Simulation summary

C16H12N8S2 (space group P-1); r2SCAN+D3(BJ) (remark: doubtful); effective mass of electrons 5.49 m_0
CoPS (space group #14); r2SCAN meta-GGA; effective mass of electrons 1.52 m_0
BaGe3O4 (space group #190); r2SCAN+rVV10; effective mass of electrons 0.53 m_0
V2OH2F2 (space group #15); optB88-vdW; effective mass of electrons 2.35 m_0
CsKReBr6 (space group #216); DFT (PBEsol) (remark: not the ground state); effective mass of electrons 1.18 m_0
HfZrSi4C6 (space group #8), +2% biaxial strain in the (001) plane; HSE06 hybrid DFT; effective mass of electrons 0.35 m_0
CaLiP (space group #194); SCAN+rVV10; effective mass of electrons 0.52 m_0
SO2 (space group #41), +2% uniaxial strain along [010]; GLLB-SC; effective mass of electrons 3.37 m_0
ScBr2I (space group #12), -1.2% biaxial strain in the (001) plane; TASK (remark: doubtful); effective mass of electrons 1.90 m_0
SnGe2SiO8 (space group #65), +1.6% uniaxial strain along [010]; DFT-LDA; effective mass of electrons 0.25 m_0
C4H10Se (space group #1), +1.5% biaxial strain in the (010) plane; r2SCAN+D3(BJ) (remark: doubtful); effective mass of electrons 1.07 m_0
WSe2 (space group P-6m2), at 2 GPa; r2SCAN+rVV10; effective mass of electrons 0.48 m_0
C2H12F6N2Si (space group C2/c), at 3 GPa; HSE06+D3(BJ) (remark: doubtful: this method may have relaxed the cell to another structure than the given one); effective mass of electrons 0.98 m_0
CaGe2O5 (space group #2); r2SCAN meta-GGA; effective mass of electrons 0.35 m_0
Cs4AuI2Cl (space group #2); PBEsol+D3 (remark: doubtful); effective mass of electrons 0.61 m_0
ZnGaAlS4 (space group #82), +2.4% biaxial strain in the (001) plane, other dimensions held; r2SCAN+rVV10; effective mass of electrons 0.26 m_0